DFT results

Calculations on NpLi2Cs2S4 (C2/m, No. 12) with r²SCAN+rVV10 shifted to the HSE06 gap yield an absorption threshold for vertical transitions at α = 1 μm⁻¹ of 2.84 eV, a calculated blueshift of the absorption onset from the bandgap of 0.14 eV, an absorption threshold for vertical transitions at α = 10 μm⁻¹ of 3.64 eV, an absorption coefficient at 589 nm from direct transitions of 0.00 per μm and a theoretical maximum power conversion efficiency of a 0.5 μm thick solar cell from direct absorption of 5.0 %.
Calculations on PaPbCl6 (C2/m, No. 12) with r²SCAN+rVV10 yield an energy above hull (E_hull) of 54 meV per atom, a cohesive energy of the solid of 4.16 eV/atom, a mass per unit volume of 4.33 g/cm^3 and a formation energy per atom including spin-orbit coupling of -1.888 eV/atom.
With HSE06 hybrid DFT, we obtain for NbPuSr2O6 (C2/m, No. 12) a calculated band gap of 1.69 eV.
Calculations on Ni4Ti3 (R-3, No. 148) with r2SCAN meta-GGA yield a Ti-site Vzz of -1.25 ×10²¹ V/m², an asymmetry parameter of the electric field gradient at Ti of 0.11, a magnitude of e²qQ/h at the Ti site of 7.48 MHz and a highest zero-field quadrupole resonance frequency of the Ti nuclei of 1.60 MHz.
Calculations on La3Li4Ge4 (Immm, No. 71) with r2SCAN meta-GGA yield an elastic stiffness constant C11 of 123 GPa, an elastic stiffness constant C12 of 39.4 GPa, an elastic stiffness constant C13 of 27.0 GPa, an elastic stiffness constant C22 of 90.1 GPa, an elastic stiffness constant C23 of 21.2 GPa and an elastic stiffness constant C33 of 130 GPa.
With r2SCAN meta-GGA, we obtain for MnCoAs (Pnma) (remark: metallic, and in good metals electrons carry most of the heat) a K/G of 1.36, a longitudinal speed of sound of 4.78 km/s, a shear-wave speed cs of 2.91 km/s, an average sound velocity of 3.22 km/s, a ΘD of 405 K and a minimum phonon thermal conductivity of 1.1 W/(m·K).
With r2SCAN meta-GGA, we obtain for LaMnAuGe2 (I-4m2) a magnitude of e²qQ/h at the Mn site of 16.8 MHz, a highest zero-field quadrupole resonance frequency of the Mn nuclei of 5.04 MHz, a Ge-site Vzz of -9.63 ×10²¹ V/m², an asymmetry parameter of the electric field gradient at Ge of 0.77, a magnitude of e²qQ/h at the Ge site of 45.6 MHz and a highest zero-field quadrupole resonance frequency of the Ge nuclei of 7.23 MHz.
With r²SCAN+U, we obtain for MgMn5Ti(PO4)6 (P1) a calculated band gap of 1.11 eV.
With HSE06 hybrid DFT, we obtain for SrGe2O5 (Cmce, No. 64) a calculated smallest direct gap of 4.12 eV and a calculated Eg^SOC of 4.12 eV.
Calculations on Ti4CaN6 (Cmcm, No. 63) with r2SCAN meta-GGA yield a m*_DOS (electrons) of 1.1 m_e, an electron effective density of states (Nc) at 300 K of 2.8e+19 cm⁻³, a gap to the next-higher conduction band of 0.00 eV, an effective hole mass of 0.88 m_e, a hole DOS effective mass of 1.5 m_e and a valence-band effective DOS at 300 K of 4.7e+19 cm⁻³.
Calculations on Bi2Ba4O (I4/mmm, No. 139) with r²SCAN+rVV10 yield a shear modulus G of 22.1 GPa, a modulus of elasticity of 55.4 GPa, a Poisson's ratio of 0.25, a mass per unit volume of 6.33 g/cm^3, a bulk modulus under hydrostatic loading of 37.1 GPa and a universal anisotropy factor AU of 0.14.
Calculations on NpTlNa2Cl6 (R3, No. 146) with r²SCAN+rVV10 shifted to the HSE06 gap yield an index of refraction at 589 nm for light polarized perpendicular to the c-axis of 1.74 and a n (E ∥ c, λ = 589 nm) of 1.75.
Calculations on AgCu6Pt5 (Cmmm, No. 65) with r2SCAN meta-GGA yield a mean atoms-in-molecules (AIM) basin volume for Pt of 17.3 Å^3, a mean atoms-in-molecules (AIM) basin volume for Cu of 10.3 Å^3 and a mean atoms-in-molecules (AIM) basin volume for Ag of 14.7 Å^3.
With r2SCAN meta-GGA, we obtain for AgLa4SiN (Cmcm, No. 63) an abs. cross section per particle volume (small sphere in water, 400–700 nm) of 20 μm²/μm³ and an abs. cross section per particle volume (small sphere in water, 700–1350 nm) of 5.6 μm²/μm³.
Calculations on SnPd3La4 (Pmm2, No. 25) with r2SCAN meta-GGA yield an elastic stiffness constant C44 of 24.2 GPa, an elastic stiffness constant C55 of 13.8 GPa and an elastic stiffness constant C66 of 28.4 GPa.
Calculations on CsB3O3F2(OH)2 (P21/c) with r2SCAN meta-GGA yield a mean atoms-in-molecules (AIM) basin volume for Cs of 36.3 Å^3, a mean atoms-in-molecules (AIM) basin volume for H of 1.9 Å^3, a mean atoms-in-molecules (AIM) basin volume for B of 1.4 Å^3, a mean atoms-in-molecules (AIM) basin volume for O of 17.6 Å^3 and a mean atoms-in-molecules (AIM) basin volume for F of 16.0 Å^3.